| Compound | Symmetry | System | Method | Remark | Result |
|---|---|---|---|---|---|
| Al4Ce3Si6 | No. 164 | - | r2SCAN | the magnetic order is undecided | total magnetic moment per atom 0.24 Bohr magnetons per atom |
| W7Ti(110) surface | No. 229 | sites: 1 | RPA, on RPBE's structures | - | OH adsorption energy E_ads calculated within the random-phase approximation (RPA) -1.75 eV |
| Mo2Na2O7 | No. 2 | neutral V(O), O-rich regime | r2SCAN | - | formation energy 3.80 eV |
| Zr3Si2 | P4/mbm | (111) surface | r2SCAN+rVV10 | - | E_vac − E_F 4.13 eV |